Nb5Mo (#65) by LDA (VWN) → calculated band gap 0.00 eV